{"formula": "fcc Ir(111) / melt-quenched Ti₃SiN₄ (≈ 10 Å) / fcc Ir(111) trilayer", "case": "lowest total energy of 3 small trial structures, bottom layer first, close-packed directions parallel, both leads aligned with one another", "xc": "r²SCAN", "remark": "a learned potential made the glass; the film has at least partly crystallized", "mean Bader charge of the interlayer's Ti atoms [e]": 1.90, "mean Bader charge of the interlayer's N atoms [e]": -1.80, "mean Bader charge of the interlayer's Si atoms [e]": 2.76}